Computed values

Ta(NtBu)(NEt2)3 adsorbed on amorphous Al2O3 with 7.2 OH per nm² (0.45 intact molecules per nm²) was studied in r2SCAN+rVV10 (remark: one small patch, and a learned potential made the glass; the surface is metastable, as it has a lower form; at best metastable, as a reacted form is lower in r2SCAN+rVV10), where its deformation energy of the surface equals 0.44 eV, its deformation energy of the adsorbate equals 0.80 eV, its interaction energy of the deformed adsorbate and surface equals -2.73 eV and its nonlocal dispersion term of the adsorption energy equals -0.90 eV. a Ti(C<sub>2</sub>H<sub>4</sub>)Br<sub>3</sub> adsorbate on γ-phase TiAl(110) with Al termination was studied in r2SCAN+rVV10//rev-vdW-DF2 (remark: the same calculation in rev-vdW-DF2 missed its lab check; the slab's lower magnetic state isn't used), where its formation energy (against Ti(s), HBr(g), CH4(g) and H2(g)) equals -4.18 eV. Within rev-vdW-DF2, the reaction MoO2(acac)2* + H* → MoO2(acac)* + Hacac* on Mo(110) (Hacac: acetylacetone (enol), acac: acetylacetonate) (remark: the saddle is only one stage's, and another may be higher; DFT didn't follow the whole path) is found to have a Mo-O distance in the transition state (breaking bond) of 2.47 Å, a O-H distance in the transition state (forming bond) of 1.25 Å, a magnitude of the transition state's imaginary frequency (rigid slab) of 1367 cm-1, a net Bader charge on the adsorbate in the transition state of -3.03 e and a zero-point correction to the forward barrier of -0.08 eV. the reaction SiFI* → SiF* + I* on Ni/Si-terminated NiSi(111) was studied in harmonic transition-state theory on RPBE//rev-vdW-DF2 (remark: the surface itself rearranges; an adsorbate has partly split; the saddle has no imaginary mode on a rigid slab; the saddle is mainly another motion than the bond's breaking), where its log10 of the forward rate constant in s⁻¹ (200 °C) equals 11.0, its log10 of the forward rate constant in s⁻¹ (300 °C) equals 11.2 and its log10 of the forward rate constant in s⁻¹ (400 °C) equals 11.3. Within HSE06, Fe<sub>Zr</sub> in baddeleyite (ZrO<sub>2</sub>) (spin-2 center in the 0 charge state, symmetry close to C1) (remark: the ground state is unsure) is found to have a net spin on all the Fe atoms of 3.74 electrons, a net spin on all the O atoms of 0.23 electrons and a net spin on all the Zr atoms of 0.04 electrons. Within optB88-vdW//rev-vdW-DF2, the surface reaction MoO(NH)Cl(ads) → MoOCl(ads) + NH(ads) on Mo/N-terminated β-Mo<sub>2</sub>N(001) (remark: the same calculation in rev-vdW-DF2 missed its lab check) is found to have an activation barrier from the adsorbed reactant of 0.82 eV. A vacancy of C next to a vacancy of C in 4H-SiC in P63mc (in its lowest form at each charge) was studied in r²SCAN (remark: not checked against measurements), where its relaxation volume (charge +1, Fermi level at the valence band top) equals -2.4 Å³, its relaxation volume (charge +1, Fermi level at the conduction band bottom) equals -2.0 Å³, its slope of the formation energy with tensile biaxial strain in the (001) plane (charge +1, Fermi level at the valence band top) equals 243 meV/%, its slope of the formation energy with tensile strain under uniaxial stress along [100] (charge +1, Fermi level at the valence band top, minimum over orientations) equals -30 meV/% and its slope of the formation energy with tensile strain under uniaxial stress along [100] (charge +1, Fermi level at the valence band top, maximum over orientations) equals 161 meV/%. The O<sub>N</sub>–V<sub>N</sub> pair in sinoite (Si<sub>2</sub>N<sub>2</sub>O) (defect charge of -2) was studied in r²SCAN (remark: the vacancy's electrons may be shared out unevenly), where its Bader charge of O (one atom 0.6 Å from the defect's centre) equals -1.61 e, its Bader charge of Si (one atom 1.4 Å from the defect's centre) equals 2.80 e, its Bader charge of Si (one atom 1.9 Å from the defect's centre) equals 2.65 e, its Bader charge of Si (one atom 2.1 Å from the defect's centre) equals 1.99 e, its Bader charge of O (one atom 2.6 Å from the defect's centre) equals -1.63 e and its Bader charge of N (one atom 2.6 Å from the defect's centre) equals -2.28 e. Within r2SCAN-D4/SMD//B3LYP-D4, the aqueous cleavage of the Si-O bond of Si(OH)2F-OSi(OH)3 (a cluster model of SiO2) by H2F3⁻ (3 further explicit waters, etchant at 1 mol/L, an alternative to the lowest path found, associative path) (remark: this method missed its lab check) is found to have a Gibbs energy barrier at 25 °C (largest rise from the reactants or any minimum reached first) of 32.2 kJ/mol. initially bare α-quartz SiO2(0001), closed by siloxane bridges, after adsorbing 2.8 HCl per nm² (1.44 nm² cell) was studied in r2SCAN+rVV10 (remark: a rebuilt layer, which a real surface needn't reach), where its shift of the vacuum level from the unmodified surface (against the potential deep in the slab) equals -0.12 eV. the gas-phase reaction HiPr-amd → CH3CH(CH3)NC(CH3)NC(CH3)CH3 + H2 (HiPr-amd: N,N'-diisopropylacetamidine) was studied in rev-vdW-DF2//PBE0-D3(BJ) (remark: the same calculation in ωB97M-V missed its lab check on main-group barriers), where its activation enthalpy at 298 K (one step) equals 181.9 kJ/mol. an isolated pair of neutral I and Hf atoms (lowest electronic state found, relative to the separate atoms) was studied in scalar-relativistic r2SCAN (remark: not checked against measurements), where its interaction energy (0.9 Å apart) equals 460.6 eV and its interaction energy (1 Å apart) equals 296.7 eV. The reaction O-H* + Hf(MeCp)2Me2 → O-Hf(MeCp)2Me* + CH4 (Hf(MeCp)2Me2 = dimethylbis(methylcyclopentadienyl)hafnium) on (0001) surface of β-Si<sub>3</sub>N<sub>4</sub> with 6.0 OH and 6.0 NH groups per square nanometre (in-plane cell area 1.50 nm², pressure of the gas 10 Pa) was studied in transition-state theory on r2SCAN+rVV10 (remark: this method missed its lab check on sticking probabilities; the slab has a lower form), where its log10 of the net rate per site in s⁻¹, ignoring competing reactions (150 °C) equals 1.5, its log10 of the net rate per site in s⁻¹, ignoring competing reactions (250 °C) equals 0.9, its log10 of the net rate per site in s⁻¹, ignoring competing reactions (350 °C) equals 0.5 and its log10 of the net rate per site in s⁻¹, ignoring competing reactions (450 °C) equals 0.2. Within transition-state theory on optB88-vdW//r2SCAN+rVV10 (no better than guessing on published processes), the initial uptake of (cyclopentadienyl)tris(dimethylamido)hafnium after the inhibitor pyridine (100 Pa; a layer with a one-molecule gap in each cell wherever it stays) on bare Cu(111) vs. a-SiO<sub>2</sub> (4.1 OH/nm²) (precursor pressure of 10 Pa) (remark: r2SCAN+rVV10 missed its lab check on sticking probabilities; first steps on ideal surfaces, not a film's selectivity; one patch of a glass that a learned potential made; the slab has a lower form; this approach missed its lab check on selectivity; uptake on Cu(111) is rough) is found to have a log10 of the uptake rate on Cu(111) over that on SiO2 (150 °C) of -0.1, a log10 of the uptake rate on Cu(111) over that on SiO2 (250 °C) of -0.8 and a log10 of the uptake rate on Cu(111) over that on SiO2 (350 °C) of -1.6. Within r2SCAN+rVV10, the reaction Mg(hfac)* + Cl* → Mg vacancy + MgCl(hfac)(g) at a top Mg atom (originally bonded to 5 Cl) on MgCl<sub>2</sub>(10-14) (1.56 nm² surface cell) (remark: not checked against measurements) is found to have a desorption energy of the etch product of 2.67 eV. Ti(C2H5)Br3 adsorbed on Al-terminated Al3Ti(110) was studied in rev-vdW-DF2, where its shortest bond from adsorbate Ti to surface Ti equals 2.76 Å, its shortest bond from adsorbate Ti to surface Al equals 2.77 Å, its shortest bond from adsorbate Br to surface Al equals 2.50 Å, its shortest bond from adsorbate C to surface Al equals 2.15 Å, its longest Ti-Br bond length within the adsorbate equals 2.65 Å and its Ti-C bond length within the adsorbate equals 2.40 Å. Within ωB97M-V//ωB97X-D3(BJ), the gas-phase dissociative ionization e⁻ + GeMe(OH) → Ge(OH) + CH3⁺ + 2 e⁻ (remark: not checked against measurements) is found to have a thermochemical threshold energy at 0 K of 12.52 eV. Ti<sub>Si</sub> in cubic RuSi in Pm-3m was studied in RPBE + defect scattering theory (remark: not checked against measurements), where its residual resistivity in the dilute limit equals 8.82 μΩ cm per at.%. A C atom (in C8H25N4Zr; bonded to 3 H and N; one of 8 alike) of reacted Zr(NMe2)4 (turned into C8H25N4Zr (with H from the slab, on O)) on Si(100)-(2×1) with every dimer capped by one OH and one H, the OH groups aligned on one side of the row (adsorbed at an areal density of 0.85/nm²) was studied in r2SCAN ΔSCF on r2SCAN+rVV10 geometries (remark: its lab check passed, but had no case like this; other products may be lower), where its core-level C 1s binding energy (from the vacuum level of the adsorbate-free surface, calibrated to one measured line) equals 290.14 eV. Pt interstitial migration in hexagonal TaSi<sub>2</sub> in P6<sub>2</sub>22 was studied in r²SCAN, where its Bader charge of Pt (in the lowest state) equals -3.06 e, its magnetic moment of Pt (in the lowest state) equals 0.0 μB, its relaxation volume (in the lowest state) equals 26.8 Å³, its shortest Pt-Si distance (in the lowest state) equals 2.22 Å and its shortest Pt-Ta distance (in the lowest state) equals 2.74 Å. Mg and Hf co-doped wurtzite AlN (16.7% and 16.7% of cation sites, respectively) ((0001) layer biaxially strained by +2%, one quasi-random Al<sub>32</sub>Mg<sub>8</sub>Hf<sub>8</sub>N<sub>48</sub> structure, one polar domain) was studied in PBEsol (remark: not checked against measurements), where its piezoelectric constant e33 equals 3.28 C/m², its piezoelectric constant e31 equals -0.67 C/m², its piezoelectric constant e15 equals -0.17 C/m² and its piezoelectric constant e31,f of a clamped film equals -3.20 C/m². Within LAK on r2SCAN geometries, an O atom (bonded to 3 Ga; 3.59 Å from the defect) at interstitial H (charge -1; as H on metal; nearest metals Ga at 1.6 Å, In at 2.5 Å, Ga at 3.0 Å, Ga at 3.2 Å and Ga at 3.5 Å) in a-In-Ga-O (cation ratio In:Ga = 1:5) (remark: such values missed their lab check; a learned potential made the glass; usually not the lowest form at this charge) is found to have a quadrupole coupling C_Q of ¹⁷O of 4.63 MHz. Within ωB97X-D3(BJ), gaseous Rh(PF3)3 (name: tris(trifluorophosphine)rhodium) is found to have a Hirshfeld charge on the Rh atom of 0.00 e, a least positive Hirshfeld charge on one trifluorophosphine ligand of -0.01 e, a most positive Hirshfeld charge on one trifluorophosphine ligand of 0.02 e, a Hirshfeld spin population on the Rh atom of 0.67, a lowest Hirshfeld spin population on one trifluorophosphine ligand of 0.10 and a highest Hirshfeld spin population on one trifluorophosphine ligand of 0.12. h-BN-like AlN with 4.17% Sc substitution on the cation sublattice, layers constrained to be planar (fully relaxed, single Al<sub>46</sub>Sc<sub>2</sub>N<sub>48</sub> SQS) was studied in r2SCAN+rVV10, where its mean Bader charge of Al equals 2.53 e, its mean Bader charge of Sc equals 1.88 e and its mean Bader charge of N equals -2.50 e. Within r2SCAN+rVV10, Ba-doped m-Hf<sub>0.5</sub>Zr<sub>0.5</sub>O<sub>2</sub> (P21/c), 3.12 cat% Ba, with 1.56% compensating O vacancies (+1% biaxial strain relative to the polar phase's (001) plane, lowest-energy orientation for this phase, one Zr<sub>16</sub>Hf<sub>15</sub>BaO<sub>63</sub> SQS cell) is found to have a mean Bader charge of Ba of 1.54 e, a mean Bader charge of Hf of 2.72 e, a mean Bader charge of Zr of 2.68 e and a mean Bader charge of O of -1.35 e. A Si dangling bond (backed by two Si and one Ge, a model of the Pb1 centre) near the interface of SiO2 on Si0.75Ge0.25(001) strained to Si (1.0 Å into the Si0.75Ge0.25 from interface 1, total charge 0, reaction: Si• + H2O → Si-OH + H) was studied in r²SCAN (remark: one path at one site in one model; the released atom ends up bonded, not free; an end point may not be fully relaxed; not checked against measurements), where its forward barrier equals 1.91 eV, its reverse barrier equals 1.88 eV and its reaction energy (final less initial state) equals 0.03 eV. Within RPBE on r2SCAN geometries, Co migration by the vacancy mechanism in NiAl in Pm-3m (on Ni's site, paired with a vacancy of Ni) (remark: not checked against measurements; an upper bound; activation energies built on it missed their lab check) is found to have a migration barrier (in all three dimensions) of 2.83 eV and a top of the highest hop in which the guest moves (above the lowest guest-vacancy pair) of 2.75 eV. Within r2SCAN+rVV10//rev-vdW-DF2, the reaction Al(N(CH3)2)(iPr-amd)* → Al(N(CH3)2)* + iPr-amd* on Al/Co-terminated CoAl(110) (iPr-amd: N,N'-diisopropylacetamidinate) (remark: this method puts whole depositions too far uphill; the slab's lower magnetic state isn't used) is found to have a reaction energy (each species adsorbed separately) of 0.21 eV. An O atom (bonded to 1 In and 2 Ga; 3.06 Å from the defect) at an O vacancy (charge 0; the missing O was bonded to 1 In and 2 Ga; nearest metals In at 1.6 Å, Ga at 1.7 Å, Ga at 2.9 Å, In at 3.1 Å and Zn at 3.4 Å) in amorphous mixed oxide of indium, gallium and zinc in the atomic proportions 1:2:1 was studied in r²SCAN (remark: not checked against measurements; a learned potential made the glass; includes a lasting rearrangement of the glass; with the core hole its sign may differ), where its initial-state O 1s binding-energy shift (relative to its element's mean in the defect-free film) equals 0.09 eV and its initial-state O 1s binding-energy shift (relative to the same atom without the defect) equals -0.27 eV. Within transition-state theory on r2SCAN+rVV10, the reaction Si-O + H2O → Si-OH + H-O of one molecule with one Si-O bond in hydrogen-free silicon oxycarbide glass with 9 atomic percent carbon (simulated as Si<sub>42</sub>C<sub>10</sub>O<sub>64</sub>) (single 1.67 Å bond picked for low TS energy, attacked Si 4-fold coordinated by O, leaving O 2-fold coordinated by Si, bond angle at that O 133°) (remark: not checked against measurements; the glass is a bond-switching model; other bonds change too; no tunnelling or back reaction) is found to have a log10 of the rate per bond in s⁻¹ (in equilibrium with the gas at 1 bar, 400 °C) of 6.1 and a log10 of the rate per bond in s⁻¹ (in equilibrium with the gas at 1 bar, 900 °C) of 5.7. Within PBEsol on r2SCAN+rVV10 geometries, a rutile cell of 8 TiO<sub>2</sub> formula units in which 4 Al and 4 Ta occupy Ti sites (minimum-energy configuration among those sampled, fully optimized, P-421m symmetry, axes as in undistorted rutile, ordered a ≤ b) (remark: not checked against measurements) is found to have a mean Born effective charge of Al along a of 3.11 e, a mean Born effective charge of Al along b of 3.11 e, a mean Born effective charge of Al along c of 3.96 e, a mean Born effective charge of Ta along a of 6.79 e, a mean Born effective charge of Ta along b of 6.79 e and a mean Born effective charge of Ta along c of 6.48 e. (100) cleavage of cubic Ag in Fm-3m (cleaved between atomic layers spaced 2.05 Å apart) was studied in r²SCAN, where its rigid separation energy (at a rigid opening of 1.4 Å) equals 1.381 J/m², its rigid separation energy (at a rigid opening of 1.9 Å) equals 1.675 J/m², its rigid separation energy (at a rigid opening of 2.6 Å) equals 1.888 J/m², its rigid separation energy (at a rigid opening of 3.6 Å) equals 1.997 J/m² and its rigid separation energy (rigidly separated, far apart) equals 2.033 J/m².